{"compound": "KNiGaF₆", "space_group": "P312", "method": "SCAN0", "onset of strong absorption (10 per μm) [eV]": 11.53, "reflectance at 589 nm [%]": 1.910, "refractive index at 589 nm": 1.321, "extinction coefficient at 589 nm": 0.000, "refractive index at 193 nm": 1.354, "extinction coefficient at 193 nm": 0.000}
{"compound": "Lu2O3", "space_group": "Cmcm", "system": "-1% biaxial strain in the (010) plane", "method": "hybrid DFT (HSE06)", "onset of strong absorption (10 per μm) [eV]": 5.343, "reflectance at 589 nm [%]": 11.71, "refractive index at 589 nm": 2.040, "extinction coefficient at 589 nm": 0.000, "refractive index at 193 nm": 2.429, "extinction coefficient at 193 nm": 0.258, "experiment": "unstrained Lu2O3 (C, Ia-3): refractive index 1.927 (at 589 nm)"}
{"compound": "AlSe", "space_group": "Pnnm", "method": "TASK", "onset of strong absorption (10 per μm) [eV]": 3.475, "reflectance at 589 nm [%]": 17.22, "refractive index at 589 nm": 2.419, "extinction coefficient at 589 nm": 0.000, "refractive index at 193 nm": 2.662, "extinction coefficient at 193 nm": 1.514}
{"compound": "Cs₂AgSbF₆", "space_group": "Fm3̄m", "system": "keeping the Cs₂KSbF₆ lattice", "method": "PBE0", "onset of strong absorption (10 per μm) [eV]": 4.899, "reflectance at 589 nm [%]": 5.939, "refractive index at 589 nm": 1.645, "extinction coefficient at 589 nm": 0.000, "refractive index at 193 nm": 1.775, "extinction coefficient at 193 nm": 0.763}
{"compound": "Hf₄Pt₄TlInSb₂", "space_group": "I4̄", "method": "DFT (r2SCAN)", "onset of strong absorption (10 per μm) [eV]": 1.847, "reflectance at 589 nm [%]": 48.05, "refractive index at 589 nm": 5.306, "extinction coefficient at 589 nm": 1.047, "refractive index at 193 nm": 2.128, "extinction coefficient at 193 nm": 2.588}
{"compound": "Hf₂TeOH₂Br₂", "space_group": "Pm", "method": "HSE06+D3", "onset of strong absorption (10 per μm) [eV]": 2.758, "reflectance at 589 nm [%]": 22.34, "refractive index at 589 nm": 2.787, "extinction coefficient at 589 nm": 0.113, "refractive index at 193 nm": 2.411, "extinction coefficient at 193 nm": 1.585}
{"compound": "Mg₅Se₄Te", "space_group": "I4/mmm", "method": "hybrid DFT (HSE06)", "onset of strong absorption (10 per μm) [eV]": 3.989, "reflectance at 589 nm [%]": 20.11, "refractive index at 589 nm": 2.626, "extinction coefficient at 589 nm": 0.000, "refractive index at 193 nm": 2.126, "extinction coefficient at 193 nm": 2.202}
{"compound": "HfTiGe2O8", "space_group": "I-4", "system": "+1.6% biaxial strain in the (001) plane, other dimensions held", "method": "hybrid DFT (HSE06)", "onset of strong absorption (10 per μm) [eV]": 4.220, "reflectance at 589 nm [%]": 14.00, "refractive index at 589 nm": 2.196, "extinction coefficient at 589 nm": 0.000, "refractive index at 193 nm": 2.423, "extinction coefficient at 193 nm": 0.921}
{"compound": "ZnHgV₂O₇", "space_group": "C2", "system": "C2-type order, 100% pairs of dissimilar atoms", "method": "hybrid DFT (HSE06)", "onset of strong absorption (10 per μm) [eV]": 3.897, "reflectance at 589 nm [%]": 14.59, "refractive index at 589 nm": 2.236, "extinction coefficient at 589 nm": 0.000, "refractive index at 193 nm": 2.328, "extinction coefficient at 193 nm": 1.170}
{"compound": "Ca3SnF2", "space_group": "Cmcm", "system": "at 1 GPa", "method": "DFT (r2SCAN)", "onset of strong absorption (10 per μm) [eV]": 1.691, "reflectance at 589 nm [%]": 51.16, "refractive index at 589 nm": 3.710, "extinction coefficient at 589 nm": 2.863, "refractive index at 193 nm": 0.946, "extinction coefficient at 193 nm": 1.216}
{"compound": "TiAlO₃", "space_group": "Pnma", "system": "(001) in-plane biaxial strain of +4.5%, no out-of-plane cell relaxation", "method": "DFT (r2SCAN)", "onset of strong absorption (10 per μm) [eV]": 0.887, "reflectance at 589 nm [%]": 12.10, "refractive index at 589 nm": 2.060, "extinction coefficient at 589 nm": 0.102, "refractive index at 193 nm": 2.701, "extinction coefficient at 193 nm": 1.172}
{"compound": "Ba₃V₂O₈", "space_group": "R3̄m", "method": "hybrid DFT (HSE06)", "onset of strong absorption (10 per μm) [eV]": 5.521, "reflectance at 589 nm [%]": 10.98, "refractive index at 589 nm": 1.991, "extinction coefficient at 589 nm": 0.000, "refractive index at 193 nm": 2.102, "extinction coefficient at 193 nm": 0.502}
{"compound": "SrAsH", "space_group": "R3m", "system": "(0001)-plane biaxial strain: +0.75%", "method": "r2SCAN+rVV10", "onset of strong absorption (10 per μm) [eV]": 2.167, "reflectance at 589 nm [%]": 29.36, "refractive index at 589 nm": 3.326, "extinction coefficient at 589 nm": 0.348, "refractive index at 193 nm": 1.881, "extinction coefficient at 193 nm": 1.914}
{"compound": "Ca₂CuInO₃S", "space_group": "P4/nmm", "system": "keeping the Sr₂CuInO₃S lattice", "method": "DFT (r2SCAN)", "onset of strong absorption (10 per μm) [eV]": 2.995, "reflectance at 589 nm [%]": 17.16, "refractive index at 589 nm": 2.395, "extinction coefficient at 589 nm": 0.195, "refractive index at 193 nm": 2.450, "extinction coefficient at 193 nm": 1.502}
{"compound": "pseudobrookite Ga₂TiO₅", "method": "hybrid DFT (HSE06)", "onset of strong absorption (10 per μm) [eV]": 5.109, "reflectance at 589 nm [%]": 11.53, "refractive index at 589 nm": 2.028, "extinction coefficient at 589 nm": 0.000, "refractive index at 193 nm": 2.086, "extinction coefficient at 193 nm": 0.791}
{"compound": "ZnMoO4", "space_group": "P2/c", "method": "hybrid DFT (HSE06)", "onset of strong absorption (10 per μm) [eV]": 4.407, "reflectance at 589 nm [%]": 15.64, "refractive index at 589 nm": 2.308, "extinction coefficient at 589 nm": 0.000, "refractive index at 193 nm": 2.001}
{"compound": "Mg₂Sn₃ZnO₆", "space_group": "Pm", "method": "r2SCAN+rVV10", "onset of strong absorption (10 per μm) [eV]": 2.144, "reflectance at 589 nm [%]": 25.44, "refractive index at 589 nm": 2.981, "extinction coefficient at 589 nm": 0.381, "refractive index at 193 nm": 1.796, "extinction coefficient at 193 nm": 1.347}
{"compound": "ZnGeP2", "space_group": "Fdd2", "method": "DFT (r2SCAN)", "onset of strong absorption (10 per μm) [eV]": 2.338, "reflectance at 589 nm [%]": 36.46, "refractive index at 589 nm": 4.046, "refractive index at 193 nm": 1.661, "extinction coefficient at 193 nm": 2.698, "experiment": "ZnGeP2 (chalcopyrite, I-42d): refractive index 3.09"}
{"compound": "InAl₅SbAs₅", "space_group": "P3m1", "method": "DFT (PBEsol)", "onset of strong absorption (10 per μm) [eV]": 2.404, "reflectance at 589 nm [%]": 36.19, "refractive index at 589 nm": 4.002, "extinction coefficient at 589 nm": 0.257, "refractive index at 193 nm": 1.048, "extinction coefficient at 193 nm": 2.502}
{"compound": "CuNbO₃", "space_group": "R3̄", "method": "hybrid DFT (HSE06)", "onset of strong absorption (10 per μm) [eV]": 2.452, "reflectance at 589 nm [%]": 28.67, "refractive index at 589 nm": 3.305, "extinction coefficient at 589 nm": 0.001, "refractive index at 193 nm": 2.822, "extinction coefficient at 193 nm": 0.854}
{"compound": "CaZnCdTeO₆", "space_group": "R3", "method": "B3PW91", "onset of strong absorption (10 per μm) [eV]": 5.087, "reflectance at 589 nm [%]": 9.441, "refractive index at 589 nm": 1.887, "extinction coefficient at 589 nm": 0.000, "refractive index at 193 nm": 2.111, "extinction coefficient at 193 nm": 0.441}
{"compound": "LaLu₂TaO₇", "space_group": "Cmcm", "system": "(001) in-plane biaxial strain of +1.5%, no out-of-plane cell relaxation", "method": "DFT (r2SCAN)", "onset of strong absorption (10 per μm) [eV]": 4.715, "reflectance at 589 nm [%]": 13.48, "refractive index at 589 nm": 2.160, "extinction coefficient at 589 nm": 0.000, "refractive index at 193 nm": 2.344, "extinction coefficient at 193 nm": 0.942}
{"compound": "AuRhGeS₄", "space_group": "Imma", "method": "LC-ωPBE", "onset of strong absorption (10 per μm) [eV]": 5.753, "reflectance at 589 nm [%]": 20.39, "refractive index at 589 nm": 2.647, "extinction coefficient at 589 nm": 0.000, "refractive index at 193 nm": 4.022, "extinction coefficient at 193 nm": 1.056}
{"compound": "KAs₄N₃O₆", "space_group": "P6/mmm", "method": "rev-vdW-DF2", "onset of strong absorption (10 per μm) [eV]": 3.729, "reflectance at 589 nm [%]": 13.23, "refractive index at 589 nm": 2.144, "extinction coefficient at 589 nm": 0.000, "refractive index at 193 nm": 1.897, "extinction coefficient at 193 nm": 1.504}
{"compound": "SrTa₂O₆", "space_group": "P4/mmm", "system": "(001)-plane biaxial strain: +1%", "method": "DFT (PBEsol)", "onset of strong absorption (10 per μm) [eV]": 3.322, "reflectance at 589 nm [%]": 18.04, "refractive index at 589 nm": 2.477, "extinction coefficient at 589 nm": 0.000, "refractive index at 193 nm": 0.992, "extinction coefficient at 193 nm": 1.397}
{"compound": "SbF₃", "space_group": "P6₃/mmc", "method": "DFT (r2SCAN)", "onset of strong absorption (10 per μm) [eV]": 4.712, "reflectance at 589 nm [%]": 12.55, "refractive index at 589 nm": 2.097, "extinction coefficient at 589 nm": 0.000, "extinction coefficient at 193 nm": 1.096, "experiment": "SbF3 (Ama2): refractive index 1.62 (at 589 nm, middle principal value)"}
{"compound": "Ca₂Si₃O₈", "space_group": "C2/m", "system": "(001)-plane biaxial strain: +1%", "method": "B3PW91", "onset of strong absorption (10 per μm) [eV]": 8.056, "reflectance at 589 nm [%]": 6.705, "refractive index at 589 nm": 1.699, "extinction coefficient at 589 nm": 0.000, "refractive index at 193 nm": 1.865, "extinction coefficient at 193 nm": 0.000}
{"compound": "18R-ZnS", "method": "B1WC", "remark": "doubtful", "onset of strong absorption (10 per μm) [eV]": 4.472, "extinction coefficient at 589 nm": 0.000}
{"compound": "Sn2SeTe", "space_group": "Cm", "system": "on the lattice of Pb2SeTe", "method": "hybrid DFT (HSE06)", "onset of strong absorption (10 per μm) [eV]": 1.528, "reflectance at 589 nm [%]": 50.55, "refractive index at 589 nm": 5.298, "extinction coefficient at 589 nm": 1.785, "refractive index at 193 nm": 0.942, "extinction coefficient at 193 nm": 1.950}
{"compound": "InGaAl₈As₄Sb₆", "space_group": "Pm", "method": "DFT (r2SCAN)", "onset of strong absorption (10 per μm) [eV]": 2.354, "reflectance at 589 nm [%]": 34.69, "refractive index at 589 nm": 3.848, "extinction coefficient at 589 nm": 0.248, "refractive index at 193 nm": 0.990, "extinction coefficient at 193 nm": 2.436}
{"compound": "Zr₂PtS₆", "space_group": "P3̄1m", "system": "(0001)-plane biaxial strain: -1%", "method": "r2SCAN+D3(BJ)", "onset of strong absorption (10 per μm) [eV]": 1.681, "reflectance at 589 nm [%]": 38.57, "refractive index at 589 nm": 3.706, "extinction coefficient at 589 nm": 1.409, "refractive index at 193 nm": 1.869, "extinction coefficient at 193 nm": 1.685}
{"compound": "Mg₂AgO₆I", "space_group": "R3", "method": "hybrid DFT (HSE06)", "onset of strong absorption (10 per μm) [eV]": 5.302, "reflectance at 589 nm [%]": 9.977, "refractive index at 589 nm": 1.923, "extinction coefficient at 589 nm": 0.000, "refractive index at 193 nm": 2.071, "extinction coefficient at 193 nm": 0.344}